Crystal & Case & Functional & Remark & Result \\
\hline
bare noncrystalline HfO2 & reaction Ru(tmm)(CO)3 → RuC7H6O3* (in which its C bonds to the surface's O; Ru(tmm)(CO)3 = tricarbonyl(trimethylenemethane)ruthenium), surface cell area 1.19 nm², p = 10 Pa & transition-state theory on ωB97M-V//r2SCAN+rVV10 & r2SCAN+rVV10 missed its lab check on sticking probabilities; one patch of a glass that a learned potential made; the adsorbed molecule has a nearly broken bond; the product can fall back, so it assumes a further step that takes 1 s & lg(r_net / s⁻¹) per site, competing pathways excluded, T = 150 °C 0.0; lg(r_net / s⁻¹) per site, competing pathways excluded, T = 250 °C -2.9; lg(r_net / s⁻¹) per site, competing pathways excluded, T = 350 °C -4.9; lg(r_net / s⁻¹) per site, competing pathways excluded, T = 450 °C -6.3 \\
a-SiO2 with a surface OH coverage of 4.1 per nm² & reaction RuCpEt(CO)2 → Ru(C5H5)Et(CO)* + CO (RuCpEt(CO)2 = dicarbonyl(cyclopentadienyl)(ethyl)ruthenium) at a full inhibitor layer of acetic acid (bound by AcOH + OH* → C2H3O2* + H2O; 3.4 per nm²), surface cell area 1.45 nm², p = 10 Pa & transition-state theory on r2SCAN+rVV10 & not checked against measurements; an unconfirmed saddle; one patch of a glass that a learned potential made; the separated products may be too high; the slab has a lower form; with estimated vibrations & lg(r_net / s⁻¹) per site, competing pathways excluded, T = 150 °C -21.6; lg(r_net / s⁻¹) per site, competing pathways excluded, T = 250 °C -17.7; lg(r_net / s⁻¹) per site, competing pathways excluded, T = 350 °C -15.0 \\
clean TiN(100) surface & reaction EtI → C2H4I* + H* (by C-H scission, with the H going to the surface's N; EtI = iodoethane), surface cell area 1.16 nm², p = 10 Pa & transition-state theory on rev-vdW-DF2//r2SCAN+rVV10 & this method missed its lab check on sticking probabilities; a lower path may exist; the product can fall back, so it assumes a further step that takes 1 s; with estimated vibrations & lg(r_net / s⁻¹) per site, competing pathways excluded, T = 150 °C -16.7; lg(r_net / s⁻¹) per site, competing pathways excluded, T = 250 °C -16.0; lg(r_net / s⁻¹) per site, competing pathways excluded, T = 350 °C -15.4; lg(r_net / s⁻¹) per site, competing pathways excluded, T = 450 °C -15.0 \\